Calculated properties

1. Ta2CN (P4/mmm): r2SCAN formation energy -0.84 eV/atom
2. CaTi2SnO6 (Amm2): HSE06 formation energy -2.82 eV/atom
3. KAgO (I4/mmm): r2SCAN formation energy -0.90 eV/atom
4. SrGe2O5 (Cmce): r2SCAN formation energy -2.24 eV/atom